Q: What does TASK give for Si_C near the SiO₂/4H-SiC heterointerface, model 3 with both polar faces (distance 0.5 Å into the 4H-SiC layer from interface 2, 4H-SiC C-face (000-1) / SiO₂, site with 4 bonds to Si) (remark: one site in one model; shallow levels aren't counted; includes a wider rearrangement of the stack)?
A: The stable charge with the Fermi level at the VBM of 4H-SiC is 1 e and the stable charge with the Fermi level at the CBM of 4H-SiC is 0.00 e.